Calculated properties

hexagonal thulium nickel arsenide (Tm2NiAs2) in P63/mmc, positive charge carriers (holes) by r2SCAN + spin-orbit coupling (remark: The undoped crystal's own electrons and holes change the coefficient by 10 μV/K or more up to 10²¹ per cm³ at 300 K, up to 10²¹ at 600 K and up to 10²¹ at 900 K, and the second set's often at heavier doping and lower temperature too. Those values, of which some even have their sign reversed, hang on the overlap, and on giving electrons and holes the same relaxation time. r2SCAN can close a real gap. In the DFT code and without spin-orbit coupling, HSE06 gives these bands no gap) -> Seebeck coefficient at 600 K and a carrier concentration of 1e+18 cm⁻³ -19 uV/K, Seebeck coefficient at 600 K and a carrier concentration of 1e+19 cm⁻³ -19 uV/K, Seebeck coefficient at 600 K and a carrier concentration of 1e+20 cm⁻³ -18 uV/K, Seebeck coefficient at 600 K and a carrier concentration of 1e+21 cm⁻³ -3 uV/K
beta-ZrSi in Cmcm, holes by HSE06 + spin-orbit coupling -> Seebeck coefficient at 600 K and a carrier concentration of 1e+18 cm⁻³ -21 uV/K, Seebeck coefficient at 600 K and a carrier concentration of 1e+19 cm⁻³ -21 uV/K, Seebeck coefficient at 600 K and a carrier concentration of 1e+20 cm⁻³ -21 uV/K, Seebeck coefficient at 600 K and a carrier concentration of 1e+21 cm⁻³ -21 uV/K
alpha-UO2(OH)2, negative charge carriers (e⁻) by r2SCAN + spin-orbit coupling (remark: The electrons are so heavy that they may hop rather than move in bands, which the calculation assumes) -> Seebeck coefficient at 600 K and a carrier concentration of 1e+18 cm⁻³ -797 uV/K, Seebeck coefficient at 600 K and a carrier concentration of 1e+19 cm⁻³ -598 uV/K, Seebeck coefficient at 600 K and a carrier concentration of 1e+20 cm⁻³ -400 uV/K, Seebeck coefficient at 600 K and a carrier concentration of 1e+21 cm⁻³ -202 uV/K
TbCu4In in F-43m, electrons by r2SCAN + spin-orbit coupling (remark: The undoped crystal's own electrons and holes change the coefficient by 10 μV/K or more up to 10²⁰ per cm³ at 300 K, up to 10²⁰ at 600 K and up to 10²⁰ at 900 K, and the second set's often at heavier doping and lower temperature too. Those values, of which some even have their sign reversed, hang on the overlap, and on giving electrons and holes the same relaxation time. r2SCAN can close a real gap. In the DFT code and without spin-orbit coupling, HSE06 gives these bands no gap) -> Seebeck coefficient at 600 K and a carrier concentration of 1e+18 cm⁻³ 6 uV/K, Seebeck coefficient at 600 K and a carrier concentration of 1e+19 cm⁻³ 2 uV/K, Seebeck coefficient at 600 K and a carrier concentration of 1e+20 cm⁻³ -33 uV/K, Seebeck coefficient at 600 K and a carrier concentration of 1e+21 cm⁻³ -59 uV/K
rhombohedral strontium calcium telluride (SrCaTe2) in R-3m, negative charge carriers (e⁻) by r2SCAN + spin-orbit coupling -> Seebeck coefficient at 600 K and a carrier concentration of 1e+18 cm⁻³ -575 uV/K, Seebeck coefficient at 600 K and a carrier concentration of 1e+19 cm⁻³ -378 uV/K, Seebeck coefficient at 600 K and a carrier concentration of 1e+20 cm⁻³ -190 uV/K, Seebeck coefficient at 600 K and a carrier concentration of 1e+21 cm⁻³ -58 uV/K
AgIn2SbTe2 in I-4m2, electrons by r2SCAN + spin-orbit coupling (remark: The undoped crystal's own electrons and holes change the coefficient by 10 μV/K or more up to 10¹⁸ per cm³ at 300 K, up to 10¹⁸ at 600 K and up to 10¹⁹ at 900 K, and the second set's often at heavier doping and lower temperature too. Those values hang on the gap, and on giving electrons and holes the same relaxation time. r2SCAN usually makes a gap too narrow. HSE06 gives these bands a gap of 0.28 eV) -> Seebeck coefficient at 600 K and a carrier concentration of 1e+18 cm⁻³ -82 uV/K, Seebeck coefficient at 600 K and a carrier concentration of 1e+19 cm⁻³ -92 uV/K
rhombohedral AgZr2(PO4)3 in R-3c, positive charge carriers (holes) by r2SCAN + spin-orbit coupling (remark: The holes are so heavy that they may hop rather than move in bands, which the calculation assumes) -> Seebeck coefficient at 600 K and a carrier concentration of 1e+18 cm⁻³ 775 uV/K, Seebeck coefficient at 600 K and a carrier concentration of 1e+19 cm⁻³ 577 uV/K, Seebeck coefficient at 600 K and a carrier concentration of 1e+20 cm⁻³ 379 uV/K, Seebeck coefficient at 600 K and a carrier concentration of 1e+21 cm⁻³ 184 uV/K
tetragonal rubidium palladium fluoride (Rb3PdF5) in P4/mbm, positive charge carriers (holes) by r2SCAN + spin-orbit coupling (remark: The holes are so heavy that they may hop rather than move in bands, which the calculation assumes) -> Seebeck coefficient at 600 K and a carrier concentration of 1e+18 cm⁻³ 840 uV/K, Seebeck coefficient at 600 K and a carrier concentration of 1e+19 cm⁻³ 642 uV/K, Seebeck coefficient at 600 K and a carrier concentration of 1e+20 cm⁻³ 444 uV/K, Seebeck coefficient at 600 K and a carrier concentration of 1e+21 cm⁻³ 243 uV/K
hexagonal AgBiSeS in P63mc, negative charge carriers (e⁻) by HSE06 + spin-orbit coupling -> Seebeck coefficient at 600 K and a carrier concentration of 1e+18 cm⁻³ -448 uV/K, Seebeck coefficient at 600 K and a carrier concentration of 1e+19 cm⁻³ -257 uV/K, Seebeck coefficient at 600 K and a carrier concentration of 1e+20 cm⁻³ -106 uV/K
monoclinic WO3 in P21/c, positive charge carriers (holes) by r2SCAN + spin-orbit coupling -> Seebeck coefficient at 600 K and a carrier concentration of 1e+18 cm⁻³ 822 uV/K, Seebeck coefficient at 600 K and a carrier concentration of 1e+19 cm⁻³ 624 uV/K, Seebeck coefficient at 600 K and a carrier concentration of 1e+20 cm⁻³ 426 uV/K, Seebeck coefficient at 600 K and a carrier concentration of 1e+21 cm⁻³ 234 uV/K
h-BN in P63/mmc, positive charge carriers (holes) by r2SCAN + spin-orbit coupling -> Seebeck coefficient at 600 K and a carrier concentration of 1e+18 cm⁻³ 769 uV/K, Seebeck coefficient at 600 K and a carrier concentration of 1e+19 cm⁻³ 571 uV/K, Seebeck coefficient at 600 K and a carrier concentration of 1e+20 cm⁻³ 372 uV/K, Seebeck coefficient at 600 K and a carrier concentration of 1e+21 cm⁻³ 174 uV/K
monoclinic barium gold scandium selenide (BaAuScSe3) in P21/m, negative charge carriers (e⁻) by HSE06 + spin-orbit coupling -> Seebeck coefficient at 600 K and a carrier concentration of 1e+18 cm⁻³ -545 uV/K, Seebeck coefficient at 600 K and a carrier concentration of 1e+19 cm⁻³ -348 uV/K, Seebeck coefficient at 600 K and a carrier concentration of 1e+20 cm⁻³ -154 uV/K, Seebeck coefficient at 600 K and a carrier concentration of 1e+21 cm⁻³ -36 uV/K
monoclinic barium yttrium copper sulfide (Ba2YCu5S6) in C2/m, positive charge carriers (holes) by HSE06 + spin-orbit coupling -> Seebeck coefficient at 600 K and a carrier concentration of 1e+18 cm⁻³ 617 uV/K, Seebeck coefficient at 600 K and a carrier concentration of 1e+19 cm⁻³ 420 uV/K, Seebeck coefficient at 600 K and a carrier concentration of 1e+20 cm⁻³ 234 uV/K, Seebeck coefficient at 600 K and a carrier concentration of 1e+21 cm⁻³ 94 uV/K
tetragonal Sr2Ca2BiSbO in I4mm, positive charge carriers (holes) by r2SCAN + spin-orbit coupling (remark: The undoped crystal's own electrons and holes change the coefficient by 10 μV/K or more up to 10¹⁸ per cm³ at 900 K, and the second set's often at heavier doping and lower temperature too. Those values hang on the gap, and on giving electrons and holes the same relaxation time. r2SCAN usually makes a gap too narrow. HSE06 gives these bands a gap of 0.90 eV) -> Seebeck coefficient at 600 K and a carrier concentration of 1e+18 cm⁻³ 496 uV/K, Seebeck coefficient at 600 K and a carrier concentration of 1e+19 cm⁻³ 302 uV/K, Seebeck coefficient at 600 K and a carrier concentration of 1e+20 cm⁻³ 130 uV/K, Seebeck coefficient at 600 K and a carrier concentration of 1e+21 cm⁻³ 34 uV/K
rhombohedral indium gallium oxide (InGaO2) in R-3m, negative charge carriers (e⁻) by r2SCAN + spin-orbit coupling (remark: The undoped crystal's own electrons and holes change the coefficient by 10 μV/K or more up to 10²⁰ per cm³ at 300 K, up to 10²⁰ at 600 K and up to 10²⁰ at 900 K, and the second set's often at heavier doping and lower temperature too. Those values, of which some even have their sign reversed, hang on the overlap, and on giving electrons and holes the same relaxation time. r2SCAN can close a real gap. HSE06 gives these bands a gap of 0.05 eV) -> Seebeck coefficient at 600 K and a carrier concentration of 1e+18 cm⁻³ 44 uV/K, Seebeck coefficient at 600 K and a carrier concentration of 1e+19 cm⁻³ 39 uV/K, Seebeck coefficient at 600 K and a carrier concentration of 1e+20 cm⁻³ -25 uV/K, Seebeck coefficient at 600 K and a carrier concentration of 1e+21 cm⁻³ -76 uV/K
rhombohedral magnesium indium selenide (Mg3In2Se6) in R3, positive charge carriers (holes) by r2SCAN + spin-orbit coupling -> Seebeck coefficient at 600 K and a carrier concentration of 1e+18 cm⁻³ 654 uV/K, Seebeck coefficient at 600 K and a carrier concentration of 1e+19 cm⁻³ 456 uV/K, Seebeck coefficient at 600 K and a carrier concentration of 1e+20 cm⁻³ 263 uV/K, Seebeck coefficient at 600 K and a carrier concentration of 1e+21 cm⁻³ 95 uV/K